DFT results

Compound, Case, Method, Remark, Position of the +2/+1 charge transition level relative to the valence-band maximum of 4H-SiC [eV], +2/+1 ionization level below the CBM of 4H-SiC [eV], "E_t − E_v (+2/+1), a-SiO₂ [eV]", Trap level (+2/+1) below E_C of a-SiO₂ [eV], Position of the +1/0 charge transition level relative to the valence-band maximum of 4H-SiC [eV], +1/0 ionization level below the CBM of 4H-SiC [eV]
missing C atom near the SiO₂/4H-SiC(11-20) interface, "on the 4H-SiC side, 2.3 Å from interface 1, site with 4 Si nearest neighbors", HSE06, one site in one model; the carrier is trapped on other atoms nearby; involves a charge that breaks a bond of the interface's own; this method missed its lab check, 0.25, 2.89, 2.65, 4.82, 1.30, 1.83